DFT results

| compound | symmetry | case | functional | theoretical E_gap [eV] |
|---|---|---|---|---|
| AgAu2Sn | Cmcm, No. 63 | (110) face, 10.2 Å thick film | LDA (VWN) | 0.00 |